DFT results

YSc2In2N5 (Immm), -2% biaxial strain in the (100) plane
functional: DFT (PBE)
electron effective mass: 0.60 m₀